First-principles data

Q: What does phonons at Γ and the response to a field (r²SCAN) give for chalcopyrite BeSnAs2 (space group I-42d)?
A: The εs (AMSET input) is 13.3 and the effective polar optical phonon energy is 28 meV.

Q: What does r2SCAN give for a (001) slab of N5 Sc4 Ti1 (space group I4/mmm, #139)?
A: The E_surf is 1.34 J m-2.